DFT results

According to GFN1-xTB (tight binding), B6N5As in Cm, #8 has a polycrystalline shear wave velocity of 7.665 km s⁻¹ and an elastic Debye temperature θ_D of 1305 K. At the GGA-PBEsol level, anatase TiO2 (+3% (100) biaxial strain) shows a total energy per atom referenced to zero strain of 16.40 meV/atom and an average in-plane stress (tensile positive) of 7.339 GPa. At the MACE-MPA-0 (machine-learned potential) level, AlNbN2 in P-3m1, #164 (remark: without LO-TO splitting) shows a top zone-centre optical mode of 652 cm^-1. At the GGA-PBEsol level, TiRhAl2 in I4/mmm shows a magnetic moment per atom of 0.32 μB/atom. At the HSE level, Bi2SnTe4 in F222, #22 shows a calculated energy band gap of 0.00 eV. At the PBE+U level, V2Ba3Si4O14 in C2, #5 shows a maximum spin magnetic moment on a single atom of 2.000 Bohr magnetons. According to GGA-PBEsol, Cd5S4Se in R3m, #160 (+0.8% (10-10) biaxial strain) has a c lattice constant of 51.40 Å, a ρ of 4.983 g cm⁻³, a mean nearest-neighbour (NN) spacing of 2.542 Å, a minimum first-shell coordination distance d_min of Se of 2.607 Å, a first-shell Se bond distance (max.) of 2.641 Å and a relative change in the (10-10) interplanar spacing of -0.893 %. At the MACE-MPA-0 (machine-learned potential) level, Ge3C in P3m1, #156 shows a mean atomic volume of 17.3 Å³ per atom. According to GGA-PBEsol, SnSiC2 in P3m1, #156 (uniaxially strained by -2% along [0001]) has a hole conductivity effective mass (directional harmonic mean) of 0.480 m0, a total energy per atom referenced to zero strain of 6.833 meV/atom and a uniaxial tensile stress (negative in compression) of -8.147 GPa. According to SevenNet-l3i5 (machine-learned potential), NbBiLi2S6 in R-3, #148 has a ΔE_f of -0.58 eV atom⁻¹. According to DFT-LDA, SbB5N6 in P3m1, #156 has a density of states within about 0.4 eV of the Fermi energy of 0.147 states/eV per atom. According to SevenNet-l3i5 (machine-learned potential), TiHfO4 in P21/m, #11 has a mean atomic volume of 11.0 Å³ per atom.